Simulation summary

gaseous ReO3(OiPr) / PBE0-D3(BJ) / shortest Re-O bond length (center to ligand) 1.691 Å / longest Re–O distance from central atom to ligand 1.832 Å / IAO charge on the central Re 2.09 e / q_Bader(Re), central atom 2.94 e
gaseous Re(OH)3⁻, quartet, anion of: trihydroxorhenium / ωB97X-D3(BJ) / smallest rhenium–oxygen internuclear separation (central atom to ligand) 1.952 Å / longest center-to-ligand Re–O distance 2.003 Å / smallest angle between two Re–O bonds at the same Re atom 81 degrees / θ_max(O–Re–O) 146 degrees
gaseous ReO3Br⁺, doublet, cation of: bromotrioxorhenium / ωB97X-D3(BJ) / smallest rhenium–oxygen internuclear separation (central atom to ligand) 1.660 Å / longest center-to-ligand Re–O distance 1.835 Å / Re–Br distance 2.302 Å / min ∠Br-Re-O 110 degrees / max. bond angle Br-Re-O 113 degrees / smallest angle between two Re–O bonds at the same Re atom 107 degrees